Formula  System  Theory  d_min(H···N) for O-H···N hydrogen bonds donated by the surface [angstrom]  Largest-magnitude change in Si-N bond length on adsorption (signed) [angstrom]  Largest-magnitude change in C-N bond length on adsorption (signed) [angstrom]
SiH3(NiPr2) adsorbed on α-quartz SiO2(0001) with 9.7 × 10¹⁴ geminal silanols per cm²  molecularly adsorbed at 0.70 per nm²  r2SCAN+rVV10  1.65  0.041  0.027